r²SCAN ΔSCF on r²SCAN+rVV10 geometries run on hydroxylated monoclinic ZrO2(-111), with 4.5 bridging OH per nm², Zr atom (in C4H13N2OZr; bonded to 2 N and O, and to 2 O of the surface) of the adsorbed product of the step O-Zr(NMe2)3* + H2O → O-Zr(NMe2)2(OH)* + HNMe2 (earlier: Zr(NMe2)4 binds at O-H and loses NMe2 as HNMe2), coverage 0.75 per nm² (remark: its lab check passed, but had no case like this; the product may have lower forms; less sure for a transition metal in a compound) finished: core-level Zr 3d5/2 binding-energy shift (relative to the substrate's own line) = -0.54 eV, initial-state part of the Zr 3d5/2 shift (relative to the substrate's own line) = -0.69 eV, final-state (screening) part of the Zr 3d5/2 shift (relative to the substrate's own line) = 0.15 eV